DFT results

According to r2SCAN+rVV10, PuCuGeTe3 (P2_1/m) has a net magnetization of 0.00 μ_B/atom.

At the r2SCAN level, weberite Cd2Sb2O7 shows a r2SCAN Eg w/o SOC of 1.51 eV.

At the r2SCAN+rVV10 level, InCa2NaCl8 (P2/m) shows an average electron effective mass of 1.20 m0.

According to r2SCAN+rVV10, BiSn5Te4 (I4/mmm) has a wavelength of the reflectance dip of 510 nm and a reflectance at the dip of 72 %.

At the r2SCAN level, Y4COS2 (P2/m) shows a principal component of the electric field gradient at the carbon site of -0.20 ×10²¹ V/m², a quadrupole asymmetry parameter for carbon of 0.62, a principal component of the electric field gradient at the oxygen site of 0.90 ×10²¹ V/m², a quadrupole asymmetry parameter for oxygen of 0.61, a size of the O NMR quadrupolar coupling CQ of 0.555 MHz and a maximum oxygen nuclear quadrupole resonance (NQR) frequency of 0.157 MHz.

According to r2SCAN+rVV10, ZrPaBr5 (P2_1/m) has a magnetic moment at the Pa site of 1.44 μB and a magnetic moment at the Zr site of -0.07 μB.

According to r2SCAN, BaSnF6 (Fm-3m) has an energy spacing of the two uppermost valence bands of 0.00 eV.

At the r2SCAN level, HfZnN2 (P3m1) shows a shortest Zn–N distance of 1.93 Å and a shortest Hf–N distance of 2.11 Å.

At the r2SCAN level, BiMg2 (I4/mmm) shows a principal component of the electric field gradient at the bismuth site of -10.8 ×10²¹ V/m², a quadrupole asymmetry parameter for bismuth of 0.00, a size of the Bi NMR quadrupolar coupling CQ of 110 MHz and a maximum bismuth nuclear quadrupole resonance (NQR) frequency of 18.3 MHz.

At the r2SCAN shifted to the HSE06 gap level, TlPrSe2O6 (C2/c) shows a refractive index at 589 nm at 23° to the c axis of 1.90, a refractive index for 589 nm light polarised at an angle of 41° to the a-axis of 1.99 and a refractive index for 589 nm light polarised parallel to the b-axis of 2.02.

According to r2SCAN, Bi2GaAu7 (P-4m2) has an ε2^inter(3 eV) of 12 and an ε2^inter(5 eV) of 5.3.

At the r2SCAN+U+rVV10 level, Mn3CrO8 (R-3m) shows a shortest Mn–O distance of 1.90 Å and a shortest Cr–O distance of 1.91 Å.

At the HSE06 level, PtPd2Ni2 (Immm) shows a calculated Eg of 0.00 eV.

According to HSE06, Rb6SnCl8 (R-3) has a calculated Eg of 4.72 eV.

At the r2SCAN level, SrAg3Li4F12 (Im-3) shows an n-type DOS effective mass of 49 m0, an electron effective density of states (Nc) at room temperature of 8.6e+21 per cm³, a separation between the lowest conduction band and the next one of the same spin of 0.00 eV, an opposite-spin CB edge relative to the overall CB minimum of 3.59 eV, an energy separation to the next valence band of the same spin of 0.00 eV and an energy separation between the spin-up and spin-down valence-band maxima of 0.50 eV.

At the r2SCAN+rVV10 level, RbK2US4 (P2/m) shows a formation energy of -1.57 eV atom⁻¹.